Simulation summary

| formula | system | method | remark | ¹⁷O quadrupole coupling C_Q (eQV_zz/h) [MHz] |
|---|---|---|---|---|
| InGaZnO4 (amorphous, quench rate = 3 K/ps) | O atom (bonded to 1 In and 2 Ga; 2.93 Å from the defect) at interstitial H (charge -1; as H on metal; nearest metals Zn at 1.7 Å, Zn at 1.9 Å, In at 2.2 Å, Ga at 2.7 Å and Ga at 3.1 Å) | HSE06 on r2SCAN geometries | such values missed their lab check; a learned potential made the glass; usually not the lowest form at this charge; includes a lasting rearrangement of the glass | 6.03 |